compound  system  method  remark  result
AbA BcB CaC AbA BcB CaC AbA BcB-stacked 8-layer WSe2  sites lettered from the bottom, anions in capitals  DFT (LDA)  not checked against measurements  difference in mean electrostatic potential at the atomic sites (layer 8 minus layer 7, counted from the bottom) -78.0 mV
AbA BcB CaC AbA BcB CaC AbA BcB-stacked 8-layer WS2  sites lettered from the bottom, anions in capitals  rev-vdW-DF2  not checked against measurements  difference in mean electrostatic potential at the atomic sites (layer 8 minus layer 7, counted from the bottom) -68.9 mV
8-layer stack of BN in Ab Bc Ca Ab Bc Ca Ab Bc stacking  sites lettered from the bottom, anions in capitals  r2SCAN+rVV10  not checked against measurements  difference in mean electrostatic potential at the atomic sites (layer 8 minus layer 7, counted from the bottom) 93.8 mV; interlayer charge transfer (electrons moving from layer 7 up to layer 8) -2.94 ×10¹² cm⁻²